Simulation summary

InGaZnO4 in the amorphous state, Ga atom (with a share of the trapped electrons; neighbours O at 1.85, 1.88 and 1.90 Å; nearest metal In at 2.64 Å; 1.59 Å from the defect) at an O vacancy (charge 0; the missing O was bonded to 1 In, 1 Ga and 1 Zn; nearest metals In at 1.4 Å, Ga at 1.6 Å, Zn at 2.3 Å, Zn at 2.8 Å and Zn at 3.0 Å) | r2SCAN meta-GGA (remark: not checked against measurements; a learned potential made the glass; with the core hole its sign may differ) | initial-state Ga 1s binding energy relative to the average for gallium in the defect-free film 0.18 eV | Ga 1s binding energy shift without final-state effects, relative to the same atom in the absence of the defect 0.38 eV
amorphous Ga2O3, Ga atom (bonded to 5 O; 2.97 Å from the defect) at an O vacancy (charge 0; the missing O was bonded to 3 Ga; nearest metals Ga at 1.4 Å, Ga at 1.6 Å, Ga at 2.1 Å, Ga at 3.0 Å and Ga at 3.4 Å) | r2SCAN meta-GGA (remark: not checked against measurements; a learned potential made the glass; with the core hole its sign may differ) | initial-state Ga 1s binding energy relative to the average for gallium in the defect-free film 0.07 eV | Ga 1s binding energy shift without final-state effects, relative to the same atom in the absence of the defect 0.09 eV